Calculated properties

HSE gives a complex of chlorine replacing selenium and tantalum replacing tungsten in 2H-tungsten diselenide (2H polytype, at the measured lattice, charge 0, Cs symmetry, atom: the defect's Cl, with 2 W and 1 Ta as neighbours) a single-atom (Einstein) wavenumber (stiffest axis, with all other atoms held) of 289 cm-1.

HSE06 at r²SCAN's lattice gives a complex of boron replacing carbon and a carbon monovacancy in 3C-silicon carbide (3C polytype, charge +1, Cs symmetry, atom: the defect's B, with 4 Si as neighbours) a single-atom (Einstein) wavenumber (stiffest axis, with all other atoms held) of 852 cm-1.

RPBE at r²SCAN's lattice predicts that a complex of aluminum replacing silicon and sulfur replacing oxygen in alpha-quartz silica (charge +2, C1 symmetry, atom: the defect's Al, with 4 O and 1 Si as neighbours) has a single-atom (Einstein) wavenumber (stiffest axis, with all other atoms held) of 629 cm-1.

r²SCAN gives a complex of aluminum replacing gallium and silicon replacing gallium in gallium nitride (GaN) (charge +1, Cs symmetry, atom: the defect's Si, with 4 N as neighbours) (remark: further local modes may be missing) a single-atom (Einstein) wavenumber (stiffest axis, with all other atoms held) of 542 cm-1, a single-atom (Einstein) wavenumber (middle axis, with all other atoms held) of 538 cm-1 and a single-atom (Einstein) wavenumber (softest axis, with all other atoms held) of 525 cm-1.

r²SCAN predicts that a complex of nitrogen replacing oxygen and nitrogen replacing oxygen in c-indium oxide (charge +2, C2 symmetry, atom: the other of the defect's two N, with 1 N and 3 In as neighbours) has a single-atom (Einstein) wavenumber (stiffest axis, with all other atoms held) of 972 cm-1, a single-atom (Einstein) wavenumber (middle axis, with all other atoms held) of 380 cm-1 and a single-atom (Einstein) wavenumber (softest axis, with all other atoms held) of 291 cm-1.